DFT results

| Compound | Symmetry | Functional | MLIP-relaxed volume (no DFT relaxation) [Å³/atom] | ΔE_f with both energy and relaxation from an ML potential instead of DFT [eV atom⁻¹] | Energy relative to competing phases from a machine-learning potential, on a geometry optimized with the potential but not with DFT [meV/atom] |
|---|---|---|---|---|---|
| Al1 Ni1 S2 | I4̄2d | a learned potential, on a structure that the potential relaxed and DFT didn't | 17.97 | -0.903 | 62 |
| In1 Pd2 Sn1 | Fm3̄m | a learned potential, on a structure that the potential relaxed and DFT didn't | 17.30 | -0.549 | 68 |
| La3 Tl4 | I4/mmm | a learned potential, on a structure that the potential relaxed and DFT didn't | 29.09 | -0.478 | 90 |
| Co3 Nb2 Sn2 | P4̄m2 | a learned potential, on a structure that the potential relaxed and DFT didn't | 15.69 | -0.196 | 102 |